Calculated properties

clean InP(001)-2×4 with mixed dimers, reaction Al(CH3)3(g) → Al(CH3)2* + CH3* (dissociative adsorption; Al(CH3)2 goes to the P atom and CH3 to the In atom) at the two atoms of one dimer (bare In and bare P), 2.77 nm² cell / HSE06-D3(BJ)//r²SCAN+rVV10 (remark: not checked against measurements) / adsorption energy before reaction (negative if bound) -1.26 eV / reaction energy (from the separated reactants to the product) -1.20 eV
stepped 4H-SiC(000-1) surface with bilayer steps, H-terminated except at the reaction site, reaction CH3Cl(g) → CH3* + Cl* (dissociative adsorption; CH3 goes to the C atom and Cl to the Si atom) at an atom of a step's edge and a top atom bonded to it (bare Si and bare C), 2.62 nm² cell / rev-vdW-DF2//r²SCAN+rVV10 (remark: not checked against measurements) / adsorption energy before reaction (negative if bound) -0.54 eV / reaction energy (from the separated reactants to the product) -3.88 eV
Si(001)-2×1 with H background coverage around the reaction site and one Ge atom just beneath that site, reaction Ge2H6(g) → GeH3* + GeH3* (dissociative adsorption) at the two atoms of one dimer (bare Si and bare Si), 2.36 nm² cell / HSE06-D3(BJ)//r²SCAN+rVV10 (remark: not checked against measurements) / adsorption energy before reaction (negative if bound) -0.69 eV / reaction energy (from the separated reactants to the product) -2.87 eV
α-cristobalite SiO<sub>2</sub>(101) terminated by 4.9 non-geminal single silanol groups per nm², reaction O-Hf(C5H5)(NMe2)2* + iPrOH → O-Hf(C5H5)(NMe2)(OiPr)* + HNMe2 (co-reactant's ligand exchange; following O-H* + HfCp(NMe2)3 → O-Hf(C5H5)(NMe2)2* + HNMe2; the grafted Hf is bonded to one O of the surface), 1.63 nm² cell / RPBE//r²SCAN+rVV10 (remark: not checked against measurements) / adsorption energy before reaction (negative if bound) -0.17 eV / reaction energy (from the separated reactants to the separated products, at the best site found) -0.83 eV
YF3(010), ligand transfer F* + Hacac → acac* + HF, which hands acac to a top Y atom (originally bonded to 8 F), 1.66 nm² cell / HSE06-D3(BJ)//r²SCAN+rVV10 (remark: not checked against measurements) / adsorption energy before reaction (negative if bound) -1.24 eV / reaction energy (from the separated reactants to the separated products) -0.12 eV / reaction energy (from the separated reactants to the adsorbed products, before desorption) -0.92 eV / desorption energy of the gaseous product 0.80 eV
Si(100) 2×1 with both atoms of every dimer bearing one H, etch step (*Ge)2(*GeH)SiF + HF(g) → (*Ge)2SiF2 + *GeH2 (HF breaking the Si-Ge dimer bond; Ge in place of three of the site's Si neighbours), 1.18 nm² cell / HSE06-D3(BJ)//r²SCAN+rVV10 (remark: not checked against measurements) / adsorption energy before reaction (negative if bound) -0.26 eV / reaction energy (from the separated reactants to the product) -1.25 eV
hydroxyl-terminated α-Al<sub>2</sub>O<sub>3</sub>(0001), 15.3 bridging OH per nm², reaction O-H* + SiMe3(NMe2) → O-SiMe3* + HNMe2 (first ligand exchange), 1.37 nm² cell / RPBE//r²SCAN+rVV10 (remark: not checked against measurements) / adsorption energy before reaction (negative if bound) 0.29 eV / reaction energy (from the separated reactants to the separated products) 0.33 eV
clean Cu(110), reaction MoCl5 → MoCl4* + Cl* (dissociative adsorption), 1.08 nm² cell / RPBE//r²SCAN+rVV10 (remark: not checked against measurements) / adsorption energy before reaction (negative if bound) -2.18 eV / reaction energy (from the separated reactants to the product) -2.33 eV / reaction energy (from the separated reactants to the product, at the best site found) -2.60 eV